Simulation summary

Task: estimate the DFT-HSE06 result for Ba5N6Ti2 [P-1, #2].
Answer: calculated band gap 2.42 eV